Simulation summary

We ran r²SCAN (on a learned potential's structures, which DFT didn't relax again where its forces were small, with any size correction from that potential's own relaxations) on Ca2GeO4 (Fd-3m) (ion: H, by: interstitial, directions: 1) and found that its Em (H_i, lowest-barrier path) is 0.23 eV. We ran r²SCAN (on a learned potential's structures, which DFT didn't relax again where its forces were small, with any size correction from that potential's own relaxations) on SrLaAlTiO₆ (P4bm, #100) (ion: H, by: interstitial, directions: 1) and found that its Em (H_i, lowest-barrier path) is 0.32 eV. When CaPuO₄ (R3̄m, #166) (ion: H, by: interstitial, directions: 1) is calculated with PBEsol (on a learned potential's structures, which DFT didn't relax again where its forces were small, with any size correction from that potential's own relaxations), the Em (H_i, lowest-barrier path) is 0.13 eV. When spinel Na₂WO₄ (ion: H, by: interstitial, directions: 1) is calculated with r²SCAN (on a learned potential's structures, which DFT didn't relax again where its forces were small, with any size correction from that potential's own relaxations), the Em (H_i, lowest-barrier path) is 0.2 eV. When ScVO₄ (Cmcm, #63) (ion: H, by: interstitial, directions: 1) is calculated with r²SCAN (on a learned potential's structures, which DFT didn't relax again where its forces were small, with any size correction from that potential's own relaxations), the Em (H_i, lowest-barrier path) is 0.12 eV. When Ga₂TiO₅ (Pnma, #62) (ion: H, by: interstitial, directions: 1) is calculated with r²SCAN (on a learned potential's structures, which DFT didn't relax again where its forces were small, with any size correction from that potential's own relaxations), the Em (H_i, lowest-barrier path) is 0.37 eV. We ran r²SCAN (on a learned potential's structures, which DFT didn't relax again where its forces were small, with any size correction from that potential's own relaxations) on MgO (Fm-3m) (ion: H, by: interstitial, directions: 1) and found that its Em (H_i, lowest-barrier path) is 0.31 eV. When Al3VO6 (C2/m) (ion: H, by: interstitial, directions: 1) is calculated with r²SCAN+U (on a learned potential's structures, which DFT didn't relax again where its forces were small, with any size correction from that potential's own relaxations), the Em (H_i, lowest-barrier path) is 0.13 eV.